LaBi2O4Cl in P4/mmm, no. 123 (+1% biaxial strain in the (001) plane, other dimensions held) was studied in HISS, where its electron effective mass equals 0.31 electron masses.

K4Sn4As2SbP in Cm, no. 8 (on the lattice of K4Pb4As2SbP) was studied in r2SCAN, where its electron effective mass equals 0.45 electron masses.

Ba2LuScAu2Te6 in C2/m was studied in r2SCAN, where its electron effective mass equals 0.55 electron masses.

Within PBEsol, Cs3MnO4 in I-42m, no. 121 (on the lattice of Cs3ReO4) is found to have an electron effective mass of 1.40 electron masses.

Within r2SCAN, BeCd2Se2Te in P3m1, no. 156 is found to have an electron effective mass of 0.13 electron masses.

C4H7I2NS2 in Cc, no. 9 (at 10 GPa) was studied in LDA (remark: doubtful), where its electron effective mass equals 2.12 electron masses.

Within HSE06, Y2SiMoO8 in I-4 is found to have an electron effective mass of 2.49 electron masses.

Within vdW-DF-C09, BaAl2ZrO6 in P21/c, no. 14 (remark: doubtful) is found to have an electron effective mass of 0.88 electron masses.

Within r²SCAN+D3(BJ)-ATM, C10H4Cl2N4Se4 in P21/c, no. 14 (on the lattice of C10H4Cl2N4S4) is found to have an electron effective mass of 0.70 electron masses.

Within r2SCAN, Ag2InAlS2TeSe in P1, no. 1 is found to have an electron effective mass of 0.15 electron masses.

davemaoite (monocalcium silicate) in Pm-3m, no. 221 (-1.5% biaxial strain in the (001) plane) was studied in WC, where its electron effective mass equals 0.51 electron masses.

Rb2CdGeSe4 in I-4, no. 82 (+4.5% shear strain between [100] and [001]) was studied in r2SCAN, where its electron effective mass equals 0.33 electron masses.